Calculated properties

Task: estimate the RPBE//r²SCAN+rVV10 result for bare HfO2(001) (monoclinic, rearranged, 5.7 O replaced per nm², 2 F added per O removed) (1.05 nm² cell).
Answer: shift of the vacuum level from the unmodified surface, relative to the potential deep in the slab 0.68 eV

Task: estimate the r²SCAN+rVV10 result for a rearranged form of α-cristobalite SiO2(101) with NH2, after replacing 1.2 NH2 per nm² by Cl (1.63 nm² cell) (remark: the surface is metastable, as it has a lower form).
Answer: shift of the vacuum level from the unmodified surface, relative to the potential deep in the slab 0.67 eV